DFT results

With r2SCAN+rVV10, we obtain for a-(In₂O₃)₀.₅₂₇(SnO₂)₀.₂₉(WO₃)₀.₁₀₇(MgO)₀.₀₇₆ (remark: a learned potential made the glass; this method failed its lab check; its conductivities tend to be low) an Allen–Feldman thermal conductivity κ_AF at 300 K of 0.733 W m⁻¹ K⁻¹ and a thermal diffusivity coefficient at 300 K of 0.304 mm²/s.
With HSE06 hybrid DFT, we obtain for Fe on the Mg site in a-Ca₁₀Mg₁₀Si₂₀O₆₀ (at.%) (mean of the individual site values) (remark: this method failed its lab check; a learned potential made the glass; HSE06 spreads holes too much in silica) an E(0/+1) - E_VBM of 2.33 eV, an E_CBM - E(0/+1) of 3.40 eV, an E(-1/0) - E_VBM of 5.28 eV and an E_CBM - E(-1/0) of 0.45 eV.
With r2SCAN+rVV10, we obtain for a-(SiO₂)₀.₈₆₄(P₂O₅)₀.₀₉₁(B₂O₃)₀.₀₄₅ (remark: a learned potential made the glass) a density (d) of 2.245 g/cm3, a Young's modulus of elasticity of 53.639 GPa, an average cation coordination of 3.944, a mean nearest-neighbour bond distance of 1.593 Å and a ΔE_form of -2.795 eV/atom.
Calculations on Ni₅₁Ta₄₉ metallic glass with r2SCAN meta-GGA (remark: a learned potential made the glass; this method failed its lab check) yield a total thermal conductivity κ at 300 K of 5.19 W m⁻¹ K⁻¹, an electronic part of the thermal conductivity (κ_el) at 300 K of 4.67 W m⁻¹ K⁻¹ and a vibrational thermal conductivity at 300 K of 0.53 W m⁻¹ K⁻¹.